Calculated properties

Crystal & System & Method & Closest W-Ni approach [angstrom] & Closest W-Al approach [angstrom] & q$_{Bader}$(W solute) [e] & Extra boundary-normal displacement of the grains compared with the clean boundary (positive = expansion) [angstrom] \\
\hline
W substituting for Al at the Σ7 (321)[-111] symmetric tilt grain boundary in CsCl-type NiAl & 3.26 solute atoms per nm² & r²SCAN & 2.46 & 2.71 & 0.32 & 0.03 \\